Simulation summary

SiO adsorbed on Si-terminated PtSi(011) (axes b < a < c) by RPBE//rev-vdW-DF2 (remark: the same calculation in rev-vdW-DF2 missed its lab check on binding energies) => G_ads (harmonic), 10 Pa, 200 °C -0.77 eV, G_ads (harmonic), 10 Pa, 300 °C -0.52 eV, G_ads (harmonic), 10 Pa, 400 °C -0.27 eV
SiF2* on NiSi(010) (Ni/Si termination, cell with b < a < c) by RPBE//rev-vdW-DF2 (remark: the same calculation in rev-vdW-DF2 missed its lab check on binding energies; some starts fell apart, so it may be short-lived) => G_ads (harmonic), 10 Pa, 200 °C -0.45 eV, G_ads (harmonic), 10 Pa, 300 °C -0.19 eV, G_ads (harmonic), 10 Pa, 400 °C 0.06 eV
Si2H6(ads) on Mo3Si(110) with Si termination by rev-vdW-DF2 (remark: this method missed its lab check on binding energies; an adsorbate has partly split) => G_ads (harmonic), 10 Pa, 200 °C -0.39 eV, G_ads (harmonic), 10 Pa, 300 °C -0.11 eV, G_ads (harmonic), 10 Pa, 400 °C 0.16 eV
SiClI3 adsorbed on Si-terminated MnP-type RhSi(011) (axes b < a < c) by r2SCAN+rVV10//rev-vdW-DF2 (remark: the same calculation in rev-vdW-DF2 missed its lab check on binding energies; some starts fell apart, so it may be short-lived) => G_ads (harmonic), 10 Pa, 200 °C 0.35 eV, G_ads (harmonic), 10 Pa, 300 °C 0.62 eV, G_ads (harmonic), 10 Pa, 400 °C 0.87 eV
Co(acac)3 adsorbed on Al/Co-terminated CoAl(110), acac: acetylacetonate by optB88-vdW//rev-vdW-DF2 (remark: the same calculation in rev-vdW-DF2 missed its lab check on binding energies) => G_ads (harmonic), 10 Pa, 200 °C -0.46 eV, G_ads (harmonic), 10 Pa, 300 °C -0.08 eV, G_ads (harmonic), 10 Pa, 400 °C 0.30 eV
C2H2 on Co/Si-terminated CoSi(100) by optB88-vdW//rev-vdW-DF2 (remark: the same calculation in rev-vdW-DF2 missed its lab check on binding energies) => G_ads (harmonic), 10 Pa, 200 °C -0.64 eV, G_ads (harmonic), 10 Pa, 300 °C -0.38 eV, G_ads (harmonic), 10 Pa, 400 °C -0.12 eV
Al(CH3CH(CH2)CH3)2I/Al3Ta(110) (Al-terminated) by optB88-vdW//rev-vdW-DF2 (remark: the same calculation in rev-vdW-DF2 missed its lab check on binding energies; some starts fell apart, so it may be short-lived) => G_ads (harmonic), 10 Pa, 200 °C -0.21 eV, G_ads (harmonic), 10 Pa, 300 °C 0.09 eV, G_ads (harmonic), 10 Pa, 400 °C 0.39 eV
SiCl4 adsorbed on Si-terminated t-MoSi2(112) by optB88-vdW//rev-vdW-DF2 (remark: the same calculation in rev-vdW-DF2 missed its lab check on binding energies) => G_ads (harmonic), 10 Pa, 200 °C 0.66 eV, G_ads (harmonic), 10 Pa, 300 °C 0.89 eV, G_ads (harmonic), 10 Pa, 400 °C 1.12 eV
RuO4 adsorbed on the Ru(10-15) surface by optB88-vdW//rev-vdW-DF2 (remark: the same calculation in rev-vdW-DF2 missed its lab check on binding energies) => G_ads (harmonic), 10 Pa, 200 °C -5.24 eV, G_ads (harmonic), 10 Pa, 300 °C -4.97 eV, G_ads (harmonic), 10 Pa, 400 °C -4.70 eV
AlH2(Me-amd) adsorbed on Al-terminated RuAl(100), Me-amd: N,N'-dimethylacetamidinate by RPBE//rev-vdW-DF2 (remark: the same calculation in rev-vdW-DF2 missed its lab check on binding energies) => G_ads (harmonic), 10 Pa, 200 °C 0.28 eV, G_ads (harmonic), 10 Pa, 300 °C 0.60 eV, G_ads (harmonic), 10 Pa, 400 °C 0.92 eV
TiF3* on Si-terminated C54-TiSi2(111) by rev-vdW-DF2 (remark: this method missed its lab check on binding energies) => G_ads (harmonic), 10 Pa, 200 °C -0.51 eV, G_ads (harmonic), 10 Pa, 300 °C -0.26 eV, G_ads (harmonic), 10 Pa, 400 °C -0.02 eV
SiH3F(ads) on TaSi2(10-12) with Si termination by rev-vdW-DF2 (remark: this method missed its lab check on binding energies; some starts fell apart, so it may be short-lived) => G_ads (harmonic), 10 Pa, 200 °C 0.25 eV, G_ads (harmonic), 10 Pa, 300 °C 0.51 eV, G_ads (harmonic), 10 Pa, 400 °C 0.76 eV
Sc(N(CH3)2)3 adsorbed on Al/Sc-terminated Al3Sc(111) by optB88-vdW//rev-vdW-DF2 (remark: the same calculation in rev-vdW-DF2 missed its lab check on binding energies) => G_ads (harmonic), 10 Pa, 200 °C -1.33 eV, G_ads (harmonic), 10 Pa, 300 °C -1.01 eV, G_ads (harmonic), 10 Pa, 400 °C -0.69 eV
TaBr4 adsorbed on (10-11)-oriented ε-TaN terminated by nitrogen atoms by RPBE//rev-vdW-DF2 (remark: the same calculation in rev-vdW-DF2 missed its lab check on binding energies; some starts fell apart, so it may be short-lived) => G_ads (harmonic), 10 Pa, 200 °C -1.95 eV, G_ads (harmonic), 10 Pa, 300 °C -1.65 eV, G_ads (harmonic), 10 Pa, 400 °C -1.35 eV
atomic Cl adsorbed on Si-terminated NiSi2(111) by RPBE//rev-vdW-DF2 (remark: the same calculation in rev-vdW-DF2 missed its lab check on binding energies) => G_ads (harmonic), 10 Pa, 200 °C -2.24 eV, G_ads (harmonic), 10 Pa, 300 °C -2.04 eV, G_ads (harmonic), 10 Pa, 400 °C -1.84 eV
AlFI2 adsorbed on the Al-terminated (110) surface of γ-TiAl by r2SCAN+rVV10//rev-vdW-DF2 (remark: the same calculation in rev-vdW-DF2 missed its lab check on binding energies; some starts fell apart, so it may be short-lived; the slab's lower magnetic state isn't used) => G_ads (harmonic), 10 Pa, 200 °C -1.18 eV, G_ads (harmonic), 10 Pa, 300 °C -0.90 eV, G_ads (harmonic), 10 Pa, 400 °C -0.63 eV